Within r2SCAN, NiCuAl4 in P4/mmm, No. 123 is found to have a total magnetic moment per atom of 0.00 μB per atom.
KSi2 in P-3m1, No. 164 was studied in optB86b-vdW, where its total magnetic moment per atom equals 0.00 μB per atom.
Within r2SCAN, SiB4CP4 in R3m, No. 160 is found to have a total magnetic moment per atom of 0.00 μB per atom.
AlIr5V6O24 in Imm2, No. 44 was studied in r2SCAN+U, where its total magnetic moment per atom equals 0.00 μB per atom.
Within r2SCAN, Lu3HfN4 in Cmmm, No. 65 is found to have a total magnetic moment per atom of 0.00 μB per atom.
La3Bi2ThHO3 in Pmm2, No. 25 was studied in HSE06, where its total magnetic moment per atom equals 0.00 μB per atom.
Mn3FeTe4 in P-3m1 was studied in r2SCAN, where its total magnetic moment per atom equals 0.12 μB per atom.
Nb2WO6 in P42/mnm, No. 136 was studied in optB86b-vdW, where its total magnetic moment per atom equals 0.00 μB per atom.